[HSE06] PdRh2Mg6 (#164), (10-10) facet, 7.8 Å film: work function = 3.80 eV
[HSE06] PtMg2SrSi (#107), (100) facet, 11.0 Å film: work function = 3.65 eV